Calculated properties

Formula & Space group & System & Functional & Remark & Result \\
\hline
indium phosphide & - & Sn-P pair (Sn$_\text{In}$–P$_\text{In}$), energetically preferred configuration in each charge state & r2SCAN meta-GGA & the pair may not be bound & (+3/+2) CTL above the VBM 0.25 eV; pressure coefficient of the (+3/+2) transition level relative to the valence band maximum 7 meV/GPa; pressure coefficient of the (+3/+2) transition level relative to the conduction band, as depth below the CBM 79 meV/GPa \\
Al_Sn point defect in unsupported puckered 2D SnS & - & - & HSE06 hybrid DFT & such values missed their lab check & (+1/0) CTL above the VBM 1.47 eV; (+1/0) CTL below the CBM 0.77 eV; (+1/0) transition level referenced to vacuum -3.74 eV; (0/-1) CTL above the VBM 1.69 eV; (0/-1) CTL below the CBM 0.54 eV; (0/-1) transition level referenced to vacuum -3.52 eV \\
InAlP2 & P-4m2 & H on P's site & r²SCAN with HSE06 band edges & - & (+2/0) CTL above the VBM 0.73 eV; (+2/0) CTL below the CBM 1.53 eV; (0/-1) CTL above the VBM 1.70 eV; (0/-1) CTL below the CBM 0.57 eV \\
β-gallium oxide & - & H-Be pair (H$_\text{i}$–Be$_\text{Ga}$), energetically preferred configuration in each charge state & DD-r²SCAN & not checked against measurements & (+1/0) CTL above the VBM 1.27 eV; pressure coefficient of the (+1/0) transition level relative to the valence band maximum -14 meV/GPa; pressure coefficient of the (+1/0) transition level relative to the conduction band, as depth below the CBM 59 meV/GPa \\
monoclinic hafnium oxide & - & Ta interstitial defect (Ta$_\text{i}$), energetically preferred configuration in each charge state & DD-r²SCAN & not checked against measurements & (+1/0) CTL above the VBM 5.10 eV; pressure coefficient of the (+1/0) transition level relative to the valence band maximum 1 meV/GPa; pressure coefficient of the (+1/0) transition level relative to the conduction band, as depth below the CBM 7 meV/GPa \\
4H-SiC & P63mc & N on C's site next to interstitial N, on the hexagonal site of C, net spin 1 μB at charge +1 and 0 μB at charge 0, in a metastable form at charge +1 & r2SCAN meta-GGA & one charge would lose its carrier to a band; this method missed its lab check & (+1/0) CTL above the VBM -0.02 eV; (+1/0) CTL below the CBM 2.62 eV \\
zinc-blende CdTe & F-43m & Ge on Te's site & r²SCAN+rVV10 with HSE06 band edges & spin-orbit coupling matters here, and is left out; may be too deep & (+2/0) CTL above the VBM 0.30 eV; (+2/0) CTL below the CBM 1.27 eV \\
monoclinic Al$_{7}$BN$_{8}$ & Cm & Au dopant on an Al site (Au$_\text{Al}$), chemically ordered alloy, 4b site, 4 N neighbors, mean bond length 1.90 Å & r²SCAN with HSE06 band edges & spin-orbit coupling matters here, and is left out; less sure for a partly filled d or f shell; the host's gap may be too narrow & (+2/+1) CTL above the VBM 0.54 eV; (+2/+1) CTL below the CBM 4.55 eV; (+1/0) CTL above the VBM 1.63 eV; (+1/0) CTL below the CBM 3.45 eV \\
gallium arsenide & - & vacancy-Be pair (V$_\text{As}$–Be$_\text{Ga}$), total spin moment of 1 μB in the -1 charge state and 0 μB in the -2 charge state & r2SCAN meta-GGA & one charge is never the lowest (negative U); the pair isn't bound at some charges; this method missed its lab check & (-1/-2) CTL above the VBM 0.86 eV; (-1/-2) CTL below the CBM 0.10 eV \\
HZO & Pc & C dopant on an O site (C$_\text{O}$), O position, neighbour shell 1 Hf + 2 Zr averaging 2.11 Å, spin moment 0 μB at q = 0, 1 μB at q = -1, metastable at q = -1 & r2SCAN meta-GGA & one charge is never the lowest (negative U); this method missed its lab check & (0/-1) CTL above the VBM 2.16 eV; (0/-1) CTL below the CBM 2.30 eV \\
zircon-type ZrSiO$_{4}$ & - & Ce dopant on a Si site (Ce$_\text{Si}$) & r²SCAN with HSE06 band edges + a polaron self-interaction correction & less sure for a partly filled d or f shell; a charge may not be stable; the host's gap may be too narrow; not checked against measurements & (+1/0) CTL above the VBM 1.22 eV; (+1/0) CTL below the CBM 5.23 eV \\
wurtzite GaN & P63mc & Be on Ga's site next to F on N's site, net spin 1 μB at charge 0 and 0 μB at charge -1 & HISS & one charge is never the lowest (negative U); this method missed its lab check & (0/-1) CTL above the VBM 3.14 eV; (0/-1) CTL below the CBM 0.92 eV \\
bixbyite yttrium oxide & - & Sb dopant on an Y site (Sb$_\text{Y}$), Y site surrounded by 6 O atoms averaging 2.28 Å away, m$_{tot}$(q = 0) = 0 μB, m$_{tot}$(q = -1) = 1 μB, q = -1 not in its ground-state configuration & HSE06 hybrid DFT & one charge is never the lowest (negative U) & (0/-1) CTL above the VBM 4.85 eV; (0/-1) CTL below the CBM 0.81 eV \\
ZnTe & F-43m & Sn on Zn's site, in its lowest form at each charge & r2SCAN meta-GGA & not checked against measurements & (+1/0) CTL above the VBM 0.79 eV; pressure coefficient of the (+1/0) transition level relative to the valence band maximum 16 meV/GPa; pressure coefficient of the (+1/0) transition level relative to the conduction band, as depth below the CBM 85 meV/GPa \\
MgZn7Se8 & F-43m & As on Zn's site, an ordered alloy, on the 4b site with 4 Se neighbours at a mean 2.47 Å & r²SCAN with HSE06 band edges & the host's gap may be too narrow & (+1/0) CTL above the VBM 1.74 eV; (+1/0) CTL below the CBM 0.75 eV; (0/-1) CTL above the VBM 2.14 eV; (0/-1) CTL below the CBM 0.36 eV \\
rutile germanium dioxide & - & Pd dopant on a Ge site (Pd$_\text{Ge}$), total spin moment of 0 μB in the 0 charge state and 1 μB in the -1 charge state & HSE06 hybrid DFT & - & (0/-1) CTL above the VBM 2.90 eV; (0/-1) CTL below the CBM 0.88 eV \\